Simulation summary

Ag$_{2}$Cu$_{2}$LiZn$_{4}$ (space group #71)
functional: LDA
remark: doubtful: it includes the strain energy of another functional's geometry
formation energy: -0.07 eV/atom

HfTiVTa2C5 (space group Pm)
functional: HSE06
formation energy: -0.79 eV/atom

Ga$_{3}$Y$_{4}$Zn (space group #44)
functional: HSE06
remark: doubtful: it includes the strain energy of another functional's geometry
formation energy: -0.66 eV/atom

BaCl$_{2}$EuH$_{2}$ (space group #74)
functional: HSE06
formation energy: -1.70 eV/atom